Computed values

gas-phase dissociative electron attachment e⁻ + TiCl(OEt) → Ti(OEt) + Cl⁻ / B2GP-PLYP-D3(BJ)//ωB97X-D3(BJ) (remark: not checked against measurements; a ground state's spin is unsure) / thermodynamic threshold energy at 0 K: 1.88 eV
c-In2O3, fluorine–hydrogen defect pair (F_i–H_i), q = +1, S = 1/2, approximately C1 symmetry / PBEsol on HSE06 geometries (remark: the defect's images may have set the spin's place) / net unpaired spin on all fluorine atoms combined: 0.02 electrons / net unpaired spin on all hydrogen atoms combined: 0.00 electrons / net unpaired spin on all indium atoms combined: -0.01 electrons / net unpaired spin on all oxygen atoms combined: 0.98 electrons
NH2NH adsorbate on the Ru(0001) slab with a pre-existing adlayer of 1.9 Cp rings/nm², periodic surface cell of 1.59 square nanometres / rev-vdW-DF2 (remark: this method missed its lab check on clean surfaces) / E_f (vs. NH3(g), H2(g)): 0.38 eV
α-quartz SiO2 (P3221), Se on O's site, charge -1, spin 1/2, about C1 symmetry, nucleus: Si with 3 O at 1.67 to 1.69 Å and 1 Se at 2.43 Å, with the most spin / r²SCAN on HSE06 geometries (remark: this charge is never the stable one) / integrated spin magnetization in the atom's Voronoi volume: 0.469 electrons
B12Lu (#225), relaxed using the r2SCAN functional / PBEsol + Boltzmann transport with a constant mean free path (remark: the same calculation in r2SCAN missed its lab check) / ordinary Hall coefficient for ω_cτ ≪ 1 at 295 K (R_H < 0 for electrons): -4.66 ×10⁻¹⁰ m³/C
amorphous ternary oxide containing indium and zinc in a mole ratio of 1 to 2, O atom (bonded to 2 In and 1 Zn at 1.92 to 2.08 Å), sample 2, generated by quenching, no defect introduced / LAK on r²SCAN geometries (remark: such values missed their lab check; a learned potential made the glass) / oxygen-17 quadrupolar coupling C_Q: 3.49 MHz
decomposition of surface-bound CH2C(O)O to surface-bound CH2CO and oxygen adatom on Pt(111) / RPBE//rev-vdW-DF2 / activation barrier relative to the adsorbed reactant: 0.96 eV
an O vacancy near the interface of amorphous Al2O3 on amorphous SiO2, 5.2 Å into the amorphous Al2O3 from interface 1, at a site bonded to 4 Al / HSE06 (remark: one site in one model; a metastable level; the glass itself may hold the carrier; a nearby site is lower; a lower state of another sort isn't counted; includes a wider rearrangement of the stack; not converged with the cell's size; a lower structure may be missing; this method missed its lab check) / trap energy E_T − E_V for the +2/+1 transition, with respect to the a-Al2O3 valence band: 4.70 eV / E_c − E(+2/+1), amorphous Al2O3: 0.74 eV / trap energy E_T − E_V for the +2/+1 transition, with respect to the a-SiO2 valence band: 5.21 eV / E_c − E(+2/+1), amorphous SiO2: 2.26 eV
amorphous 4:2:3 indium-gallium-zinc oxide, O atom (bonded to 2 In, 1 Ga and 1 Zn; 3.15 Å from the defect) at an O vacancy (charge +2; the missing O was bonded to 1 In, 1 Ga and 2 Zn; nearest metals Zn at 2.3 Å, Zn at 2.3 Å, Ga at 2.9 Å, Ga at 3.2 Å and In at 3.7 Å) / HSE06 on r²SCAN geometries (remark: such values missed their lab check; a learned potential made the glass; includes a lasting rearrangement of the glass) / oxygen-17 quadrupolar coupling C_Q: -3.51 MHz
amorphous SiBCN with 8% H (modelled as Si28B24N54C8H10), reaction B-N + HF → B-F + H-N of one molecule with one B-N bond, at one 1.44 Å bond picked for a low transition state, with the attacked B bonded to 3 N, and the leaving N to 1 H, 1 B and 1 Si at angles of 116° and 118° to the bond, in the product / r²SCAN+rVV10 (remark: the glass is a bond-switching model; the attacked bond doesn't fully break) / partial charge of the attacked boron from Bader analysis: 2.34 e / net Bader charge on the departing N: -1.66 e / atoms-in-molecules (AIM) net charge of the molecule's fluorine: -0.87 e / atoms-in-molecules (AIM) net charge of the transferred hydrogen: 0.47 e
lone hafnium atom on a free-standing one-layer 1H-WSe2 membrane with one missing Se atom in the top face, deposited from above, final relaxed position / r²SCAN+rVV10 / electrons lost by Hf according to Bader charge analysis: 1.24 e / m_Hirshfeld(Hf): 0.00 Bohr magnetons / total magnetic moment: 0 Bohr magnetons / r_min(Hf–W): 2.70 Å
amorphous ternary oxide containing gallium and zinc in a mole ratio of 5 to 1, Zn atom (bonded to 4 O; 3.25 Å from the defect) at interstitial H (charge -1; as H on metal; nearest metals Ga at 1.6 Å, Ga at 2.1 Å, Ga at 3.0 Å, Ga at 3.1 Å and Zn at 3.3 Å) / r2SCAN (remark: such values missed their lab check; a learned potential made the glass; usually not the lowest form at this charge; includes a lasting rearrangement of the glass) / electric quadrupole interaction constant C_Q(⁶⁷Zn): -28.9 MHz / EFG asymmetry parameter η: 0.66
chlorine atom adsorbed on the clean (10-10) facet of GaN, θ = 1.01 nm⁻² / r²SCAN+rVV10 (remark: not checked against measurements) / adsorption energy, negative when adsorption is favourable: -2.95 eV / E(adsorbate/surface) − E(surface) − ½E(Cl2): -1.64 eV
adsorbate-free buckled-dimer Si(100)-p(2×2) surface, recoil ejection of Si from the surface, kick 25° from the outward normal at a random open azimuth to the Si atom, which has 3 Si-Si bonds to the surface and is outermost, 1.18 nm² cell at 0 K / r²SCAN+rVV10 on r²SCAN geometries (remark: the same calculation in r2SCAN missed its lab check on differences between elements' cohesive energies) / E_removal (neutral Si to infinite separation, unrelaxed): 6.47 eV
gas-phase dissociation ZnMe(O2CH) → Zn(O2CH) + CH3 / CCSD(T)//ωB97X-D3(BJ) (remark: not checked against measurements) / energy required to break the bond at T = 0 K: 3.22 eV
wurtzite AlN with Sb on 8.33% of the cation sites, stress-free, one quasi-random Al44Sb4N48 cell / PBEsol (remark: the same calculation in r2SCAN+rVV10 missed its lab check) / ion-clamped dielectric constant perpendicular to c: 5.49 / high-frequency dielectric constant parallel to the c axis: 5.72
initially bare β-Si3N4(10-10) after 0.8 substitutions per nm², each of 3 O for 2 N, in-plane supercell area: 1.32 nm2 / r²SCAN+rVV10 (remark: a rebuilt layer, which a real surface needn't reach) / vacuum-level shift ΔE_vac from the unmodified surface, with the slab-interior potential as reference: -0.45 eV
4H-SiC (P63mc), C on Si's site next to F on C's site, in its lowest form at each charge / DD-r²SCAN (remark: not checked against measurements) / V_rel (q = +2, E_F = VBM): -3.8 Å³ / relaxation volume in charge state +2 with the Fermi level at the conduction band minimum: -2.8 Å³ / strain derivative of the defect formation energy, dE_f/dε, for biaxial tension in the (001) plane, q = +2, E_F at the VBM: 0 meV/% / lowest slope of formation energy vs. tensile strain among defect orientations, uniaxial stress along [100], charge +2, Fermi level at the valence band maximum: -55 meV/% / upper limit over orientations of the formation energy vs. tensile strain slope, uniaxial stress along [100], charge +2, Fermi energy at the valence band edge: 110 meV/%
interstitial O in a non-crystalline In-Ga-Zn mixed oxide (In:Ga:Zn = 5:1:3 by moles of metal), site whose relaxed q = 0 state is a peroxy group, bonds in Å: first O to Zn 1.97 and In 2.35, second O to In 2.11 and 2.16 / HSE06 (remark: a learned potential made the glass; not checked against measurements, and a related check on crystals missed; one site in one model) / (0/2-) level relative to the valence band maximum: 1.48 eV
gas-phase reaction Al(C2H5)2Br → Al(C2H5)(CH2)Br + CH3 / CCSD(T)//PBE0-D3(BJ) (remark: not checked against measurements) / reaction enthalpy Δ_rH at T = 298 K: 340.3 kJ/mol
amorphous ternary oxide containing gallium and zinc in a mole ratio of 1 to 1, O atom (neighbours Ga at 1.83 Å (which has 3 O), Zn at 1.97 Å (4 O), Ga at 2.11 Å (5 O); 2.0 Å from the defect) at an O vacancy holding one H (charge 0; as H on metal; the missing O was bonded to 2 Ga and 2 Zn; nearest metals Zn at 1.9 Å, Zn at 2.0 Å, Ga at 2.4 Å, Ga at 2.4 Å and Zn at 3.1 Å) / HSE06 on r²SCAN geometries (remark: a learned potential made the glass; this form is never the stable one in HSE06) / atomic s spin population ρ_s in the PAW sphere: 0.011 electrons / p spin population ρ_p inside the atom's PAW sphere: 0.112 electrons
Si nitride Si-N bond cleavage by OH⁻ (Si(NH2)2F-NHSiH3 cluster, aqueous phase), 4 additional explicit water molecules, 1 M etchant, associative mechanism / LC-ωPBE-D3(BJ)/SMD//B3LYP-D4 (remark: this method missed its lab check; in ωB97M-V/SMD it lies below a neighboring minimum, so is no barrier from that side) / ΔG(isolated reactants → TS3) at 25 °C with Si-N bond breaking and H transfer in TS3: 20.3 kJ/mol
amorphous 2:1:1 indium-gallium-zinc oxide, Zn atom (bonded to 3 O; to 4 O without the defect; 2.26 Å from the defect) at an O vacancy (charge 0; the missing O was bonded to 2 In and 2 Zn; nearest metals In at 1.3 Å, In at 1.8 Å, Zn at 2.3 Å, Zn at 2.7 Å and Ga at 3.5 Å) / r2SCAN (remark: such values missed their lab check; a learned potential made the glass; includes a lasting rearrangement of the glass) / electric quadrupole interaction constant C_Q(⁶⁷Zn): 47.6 MHz / EFG asymmetry parameter η: 0.48
AlRh (#221), fluorine interstitial (F_i) / r²SCAN + defect scattering theory (remark: not checked against measurements) / dilute-limit defect resistivity per at.%: 8.25 μΩ cm per at.%